DFT results

With r2SCAN+rVV10 on rescaled rev-vdW-DF2 geometries, we obtain for near-surface diffusion of O away from the bulk in Si/Ti-terminated Ti5Si3(0001) (4.2 oxygen adatoms per square nanometer (2 per cell), all left on the surface but the most weakly bound, which reaches its best buried site no deeper than 2.15 Å from its best site 2.15 to 4.3 Å down) (remark: not checked against measurements; the slab may have a lower magnetic state; run without spin, though it may be magnetic) a ZPE-uncorrected overall barrier of 3.18 eV.

With RPBE on r2SCAN geometries, we obtain for Na on Ti's site in amorphous Ru50Ti50 (mean over sites) (remark: the same calculation in r2SCAN missed its lab check; a learned potential made the glass; other atoms move most in some hops; some hops don't start from their lowest state; only 1 site gave a value; sites were chosen for an easy hop of the host's atom) a relative activation energy for vacancy hopping vs Ti (barrier difference less binding) of -0.92 eV.

Calculations on antipolar orthorhombic (Pbca) HfO2 with La on 6.25% of cation sites, compensating vacancies on 1.56% and uncompensated vacancies on 3.12% of O sites (unstressed, disorder represented by a single Hf30La2O61 quasirandom cell) with r2SCAN meta-GGA (remark: not checked against measurements) yield a smallest pseudocubic lattice constant of 5.022 angstrom, a middle pseudocubic lattice parameter of 5.094 angstrom and a longest cell edge in the pseudocubic setting of 5.256 angstrom.

With HSE06 on r2SCAN geometries, we obtain for a Zn atom (bonded to 4 O; 3.26 Å from the defect) at an O vacancy holding two H (charge 0; as two H on metals; the missing O was bonded to 3 Ga; nearest metals Ga at 1.8 Å, Ga at 2.1 Å, Ga at 2.2 Å, Zn at 3.4 Å and Ga at 3.5 Å) in amorphous Ga-Zn oxide (Ga:Zn = 2:1) (remark: such values missed their lab check; a learned potential made the glass) a ⁶⁷Zn quadrupole coupling C_Q (eQV_zz/h) of 14.1 MHz.

With HSE06 hybrid DFT, we obtain for a magnesium atom occupying a silicon lattice site in 3C-SiC (total spin moment of 3 μB in the +1 charge state and 2 μB in the 0 charge state) (remark: such values missed their lab check) a ΔE_rel at q = +1, initial geometry q = 0 of 0.31 eV, a Huang–Rhys S of the final charge state +1 after a vertical transition at the geometry of charge state 0 of 4.7, a 1D effective phonon energy ħΩ, charge +1, +1/0 CCD of 57 meV, a ΔE_rel at q = 0, initial geometry q = +1 of 0.35 eV, a Huang–Rhys S of the final charge state 0 after a vertical transition at the geometry of charge state +1 of 4.9 and a 1D effective phonon energy ħΩ, charge 0, +1/0 CCD of 62 meV.

With RPBE//rev-vdW-DF2, we obtain for Co(CH2CHCH2)(CO)3(a) → Co(CH2CHCH2)(CO)2(a) + CO(a) on the cobalt (0001) surface (remark: this method puts whole depositions too far uphill; a ligand is bound by another atom than usual) a reaction energy with each species adsorbed separately of -0.55 eV.

Calculations on Li on Bi's site in rhombohedral Bi2Se3 (R-3m) with HSE06 hybrid DFT yield a shortest Li–Se bond length, q = +2 of 2.57 angstrom, a lithium displacement from the lattice site in the +2 charge state of 0.59 angstrom, a shortest Li–Se bond length, q = -2 of 2.71 angstrom and a lithium displacement from the lattice site in the -2 charge state of 0.04 angstrom.

With rev-vdW-DF2//r2SCAN+rVV10, we obtain for the reaction Hf* + 4 Cl* + 3 CF3COOH(g) → Hf vacancy + HfCl(CF3COO)3(g) + 3 HCl(g) at a top Hf atom (originally bonded to 4 O and 3 Cl) on HfO2(-111) (monoclinic, chlorinated surface, 9.2 Cl/nm²) (surface unit cell of 1.31 nm²) (remark: r2SCAN+rVV10 missed its lab check on which materials etch; includes the strain of a crowded layer; may include a rearrangement of the surface) an overall ΔE per removed atom of 0.87 eV.

Calculations on the reaction Zn-O + NH3 → Zn-NH2 + H-O of one molecule with one Zn-O bond in a-ZnSnO3 (one 2.01 Å bond, chosen for its low-lying saddle point, between the attacked Zn (bonded to 4 O) and the leaving O (bonded to 2 Sn and 1 Zn, at 98° and 132° to the bond)) with r2SCAN+rVV10 (remark: barely checked against measurements; a learned potential made the glass; other bonds change too; probably about 0.2 eV too low, to judge by coupled cluster on molecules; the search is unsure in glasses with a metal; a higher saddle may lie on the way) yield a ΔE‡ relative to the molecule's lowest minimum beside the bond of 0.59 eV.

Calculations on an aluminum atom occupying a silicon lattice site complexed with a boron atom occupying a silicon lattice site in beta-Si3N4 (charge -1, spin 1/2, about Cs symmetry, nucleus: Al with 4 N at 1.82 to 1.90 Å, part of the defect, 1.9 Å from the atom with the most spin) with HSE06 hybrid DFT (remark: the isotropic part lacks core polarization) yield an isotropic hyperfine parameter a for ²⁷Al of -25.5 MHz and a ²⁷Al dipolar hyperfine coupling b (A∥ = a_iso + 2b) of -0.35 MHz.

Calculations on a vanadium atom occupying a gallium lattice site in α-Ga2O3 (atoms exchanged with reservoirs of the pure elements) with r2SCAN with HSE06 band edges (remark: not checked against measurements) yield a formation energy for EF in the middle of the band gap of -1.93 eV and a preferred defect charge q with the electron chemical potential at mid-gap of 1 e.

With r2SCAN meta-GGA, we obtain for a free-standing 1.23 nm thick (100) film of Ni2Si (Pnma) (30 atomic layers, both faces Ni-terminated and cut 0.63 Å above the next Ni layer, 300 K, current along [010], by projection on atomic spheres) a G_layer/G_total (ballistic, layer 7 from the top, Ni) of 6.7 %, a G_layer/G_total (ballistic, layer 8 from the top, Ni) of 3.0 %, a G_layer/G_total (ballistic, layer 9 from the top, Si) of 0.7 %, a G_layer/G_total (ballistic, layer 10 from the top, Si) of 0.6 %, a G_layer/G_total (ballistic, layer 11 from the top, Ni) of 3.9 % and a G_layer/G_total (ballistic, layer 12 from the top, Ni) of 3.8 %.